{"compound": "thermal ALD of MoSi2 on Mo/Si-terminated tetragonal MoSi2(110) from Mo(N(CH3)2)4, then Si2H6", "system": "doses: 10 Pa for 2 s then 100 Pa for 10 s, with 5 s purges", "method": "a mean-field microkinetic model on RPBE//rev-vdW-DF2 (worse than guessing on published processes)", "remark": "this model missed its lab check; growth from the precursor alone may be false; the model has no sink for the precursor's carbon, so any that stays limits growth; saturation is unsure, as dense layers rebuild the surface; no growth of MoSi2; that may be false, as this functional puts deposition too far uphill", "net per-cycle Mo growth at 100 °C [atoms/nm²]": 0.00, "net per-cycle Si growth at 100 °C [atoms/nm²]": 0.00, "net per-cycle Mo growth at 200 °C [atoms/nm²]": 0.00, "net per-cycle Si growth at 200 °C [atoms/nm²]": 0.00, "net per-cycle Mo growth at 300 °C [atoms/nm²]": 0.00, "net per-cycle Si growth at 300 °C [atoms/nm²]": 0.00}
{"compound": "thermal ALD, film: Mo5Si3, starting surface: Mo5Si3(110), Si-terminated, pulse sequence: MoI4, Si2Cl6, H2", "system": "doses: 10 Pa for 2 s then 100 Pa for 10 s then 100 Pa for 10 s, with 5 s purges", "method": "a mean-field microkinetic model on RPBE//rev-vdW-DF2 (worse than guessing on published processes)", "remark": "this model missed its lab check; growth from the precursor alone may be false; unlimited, CVD-like growth from an endless supply of gas, off the film's composition", "net per-cycle Mo growth at 400 °C [atoms/nm²]": 4.0, "net per-cycle Si growth at 400 °C [atoms/nm²]": 0.00}